Calculated properties

Task: estimate the DFT-PBEsol result for HfZrNb2Sn2 [No. 107].
Answer: C33 245.3 GPa, C44 41.38 GPa and ν (Hill average) 0.359

Q: What does DFT-PBEsol give for Mg2Y3In [No. 164]?
A: The C33 is 120.2 GPa, the C44 is 25.94 GPa, the ν (Hill average) is 0.258, the aggregate compressional wave velocity V_P is 4.471 km s⁻¹, the v_t (polycrystal) is 2.553 km s⁻¹ and the Debye temperature from elastic wave velocities is 285.1 K.

Task: estimate the DFT-PBEsol result for MgPd5Zn2 [No. 139].
Answer: C33 184.5 GPa, C44 95.71 GPa, ν (Hill average) 0.331, aggregate compressional wave velocity V_P 4.877 km s⁻¹, v_t (polycrystal) 2.450 km s⁻¹ and Debye temperature from elastic wave velocities 336.8 K

Task: estimate the DFT (r2SCAN) result for Y3Au5 [No. 189].
Answer: C33 132.4 GPa, C44 34.98 GPa, ν (Hill average) 0.347, aggregate compressional wave velocity V_P 3.524 km s⁻¹, v_t (polycrystal) 1.706 km s⁻¹ and Debye temperature from elastic wave velocities 203.3 K

Q: What does DFT-PBEsol give for CaIn2PbBr6 [No. 146]?
A: The C33 is 19.84 GPa, the C44 is 7.35 GPa, the ν (Hill average) is 0.391, the aggregate compressional wave velocity V_P is 2.461 km s⁻¹, the v_t (polycrystal) is 1.040 km s⁻¹ and the Debye temperature from elastic wave velocities is 106.5 K.

Task: estimate the DFT-PBEsol result for SrPtCuAs2 [No. 129].
Answer: C33 156.7 GPa, C44 45.62 GPa, ν (Hill average) 0.327, aggregate compressional wave velocity V_P 4.169 km s⁻¹, v_t (polycrystal) 2.112 km s⁻¹ and Debye temperature from elastic wave velocities 263.9 K

Q: What does DFT (r2SCAN) give for Zr2V3Ir [R-3m]?
A: The C33 is 308.4 GPa, the C44 is 83.97 GPa, the ν (Hill average) is 0.323, the aggregate compressional wave velocity V_P is 5.705 km s⁻¹, the v_t (polycrystal) is 2.917 km s⁻¹ and the Debye temperature from elastic wave velocities is 382.1 K.

Task: estimate the DFT-PBEsol result for HfIrGa5 [No. 123].
Answer: C33 203.3 GPa, C44 50.90 GPa and ν (Hill average) 0.330

Q: What does DFT (r2SCAN) give for Ga13N2 [R-3m]?
A: The C33 is 159.0 GPa, the C44 is 32.84 GPa, the ν (Hill average) is 0.284, the aggregate compressional wave velocity V_P is 4.839 km s⁻¹, the v_t (polycrystal) is 2.659 km s⁻¹ and the Debye temperature from elastic wave velocities is 329.6 K.

Task: estimate the hybrid DFT (HSE06) result for Ti2NbSb [P4/mmm].
Answer: C33 305.4 GPa, C44 82.05 GPa, ν (Hill average) 0.266, aggregate compressional wave velocity V_P 5.944 km s⁻¹, v_t (polycrystal) 3.358 km s⁻¹ and Debye temperature from elastic wave velocities 425.4 K

Q: What does DFT-PBEsol give for Zr2Ti4CrN7 [No. 139] (remark: not the ground state)?
A: The C33 is 568.6 GPa, the C44 is 130.4 GPa, the largest local magnetic moment (spin contribution) is 2.070 μ_B and the ν (Hill average) is 0.241.

Q: What does DFT-PBEsol give for Pt4PdCu4 [No. 139]?
A: The C33 is 288.6 GPa, the C44 is 96.80 GPa, the ν (Hill average) is 0.355, the aggregate compressional wave velocity V_P is 4.515 km s⁻¹, the v_t (polycrystal) is 2.141 km s⁻¹ and the Debye temperature from elastic wave velocities is 301.2 K.

Task: estimate the DFT-PBEsol result for VW2Cr3 [No. 123].
Answer: C33 510.3 GPa, C44 87.53 GPa, ν (Hill average) 0.314, aggregate compressional wave velocity V_P 5.973 km s⁻¹, v_t (polycrystal) 3.110 km s⁻¹ and Debye temperature from elastic wave velocities 440.9 K

Task: estimate the DFT-PBEsol result for LaYMg4Cd2 [No. 123].
Answer: C33 71.35 GPa, C44 35.95 GPa, highest zone-center phonon frequency of the computed cell 237.9 cm^-1, ΔE_mix vs. P4/mmm LaYCd6 and P4/mmm LaYMg6 13.81 meV atom⁻¹, ν (Hill average) 0.251 and aggregate compressional wave velocity V_P 4.147 km s⁻¹

Q: What does SOGGA give for In3AlAs2Sb2 [R3m]?
A: The C33 is 95.95 GPa, the C44 is 21.03 GPa, the ν (Hill average) is 0.310 and the calculated Vickers hardness (empirical relation) is 3.407 GPa.

Task: estimate the DFT-PBEsol result for Hf5NbRu4 [No. 123].
Answer: C33 308.8 GPa, C44 86.06 GPa, ν (Hill average) 0.293, aggregate compressional wave velocity V_P 4.845 km s⁻¹, v_t (polycrystal) 2.623 km s⁻¹ and Debye temperature from elastic wave velocities 338.4 K

Task: estimate the hybrid DFT (HSE06) result for NbRuN [No. 129].
Answer: C33 505.9 GPa, C44 150.8 GPa, ν (Hill average) 0.260, aggregate compressional wave velocity V_P 7.542 km s⁻¹, v_t (polycrystal) 4.294 km s⁻¹ and Debye temperature from elastic wave velocities 625.0 K

Task: estimate the DFT-PBEsol result for CsScS2 [P63/mmc].
Answer: C33 110.6 GPa, C44 29.65 GPa, ν (Hill average) 0.248, aggregate compressional wave velocity V_P 4.762 km s⁻¹, v_t (polycrystal) 2.756 km s⁻¹ and Debye temperature from elastic wave velocities 312.3 K

Q: What does DFT-PBEsol give for Zr3NbC2N2 [No. 166]?
A: The C33 is 477.3 GPa, the C44 is 208.2 GPa, the ν (Hill average) is 0.223, the aggregate compressional wave velocity V_P is 8.388 km s⁻¹, the v_t (polycrystal) is 5.008 km s⁻¹ and the Debye temperature from elastic wave velocities is 724.5 K.

Task: estimate the DFT-PBEsol result for Ta4WRu [P4/mmm].
Answer: C33 362.5 GPa, C44 87.46 GPa, ν (Hill average) 0.343, aggregate compressional wave velocity V_P 4.650 km s⁻¹, v_t (polycrystal) 2.271 km s⁻¹ and Debye temperature from elastic wave velocities 298.3 K

Q: What does DFT (r2SCAN) give for ZnIn2S4 [No. 111]?
A: The C33 is 60.96 GPa, the C44 is 34.58 GPa, the highest zone-center phonon frequency of the computed cell is 336.2 cm^-1, the ν (Hill average) is 0.279, the aggregate compressional wave velocity V_P is 4.307 km s⁻¹ and the v_t (polycrystal) is 2.384 km s⁻¹.

Task: estimate the DFT-PBEsol result for ScPd7Ge2 [No. 139].
Answer: C33 235.9 GPa, C44 50.94 GPa, ν (Hill average) 0.349, aggregate compressional wave velocity V_P 4.945 km s⁻¹, v_t (polycrystal) 2.380 km s⁻¹ and Debye temperature from elastic wave velocities 317.6 K

Q: What does DFT-PBEsol give for NaCuC2 [P4/mmm]?
A: The C33 is 466.3 GPa, the C44 is 3.13 GPa and the ν (Hill average) is 0.287.

Task: estimate the DFT (r2SCAN) result for CsKMg2As2 [No. 99].
Answer: C33 22.66 GPa, C44 8.16 GPa, ν (Hill average) 0.224, aggregate compressional wave velocity V_P 3.424 km s⁻¹, v_t (polycrystal) 2.043 km s⁻¹ and Debye temperature from elastic wave velocities 217.8 K